{"compound": "Hf3TiS8", "space_group": "No. 166", "method": "MACE-MPA-0 (machine-learned potential)", "polycrystalline shear wave velocity [km/s]": 2.397, "Debye temperature ΘD from the average sound velocity [K]": 280.5}
{"compound": "NiPt3Cu12", "space_group": "Im-3m", "method": "EAM (force field)", "polycrystalline shear wave velocity [km/s]": 2.134, "Debye temperature ΘD from the average sound velocity [K]": 314.4}
{"compound": "La2Pt8NiPd", "space_group": "No. 187", "method": "r2SCAN meta-GGA", "polycrystalline shear wave velocity [km/s]": 2.207, "Debye temperature ΘD from the average sound velocity [K]": 279.9}
{"compound": "Hf4Cu11Ni", "space_group": "Cm", "method": "PET-OMat-S (machine-learned potential)", "polycrystalline shear wave velocity [km/s]": 2.085, "Debye temperature ΘD from the average sound velocity [K]": 289.1}
{"compound": "Hg3Zn3SeS3Te2", "space_group": "No. 8", "method": "Stillinger-Weber (force field)", "polycrystalline shear wave velocity [km/s]": 1.970, "Debye temperature ΘD from the average sound velocity [K]": 223.1}
{"compound": "HfTiTe2", "space_group": "No. 189", "method": "PET-OMat-S (machine-learned potential)", "polycrystalline shear wave velocity [km/s]": 2.641, "Debye temperature ΘD from the average sound velocity [K]": 308.0}
{"compound": "CdHg4Se3S2", "space_group": "No. 1", "method": "Stillinger-Weber (force field)", "polycrystalline shear wave velocity [km/s]": 1.754, "Debye temperature ΘD from the average sound velocity [K]": 195.5}
{"compound": "LaScPd10Ge4", "space_group": "C2/m", "method": "PET-MAD-S 1.6 (machine-learned potential)", "polycrystalline shear wave velocity [km/s]": 2.108, "Debye temperature ΘD from the average sound velocity [K]": 274.0}